{"compound": "a free-standing (-111) film of 5 cation layers cut from monoclinic (P21/c) ZrO2", "system": "with 3 HCl taken up on each face per 44 Å² cell", "method": "PBEsol on r2SCAN+rVV10 geometries", "remark": "not checked against measurements; sensitive to the arrangement of H", "absolute difference in E_vac between the top and bottom surfaces [eV]": 0.00}
{"compound": "a free-standing (101) film of 5 cation layers cut from tetragonal (P42/nmc) HfO2", "system": "indexed on a 3.6 × 3.6 × 5.2 Å cell, with 1 H2O taken up on each face per 45 Å² cell", "method": "PBEsol on r2SCAN+rVV10 geometries", "remark": "not checked against measurements; sensitive to the arrangement of H", "absolute difference in E_vac between the top and bottom surfaces [eV]": 0.02}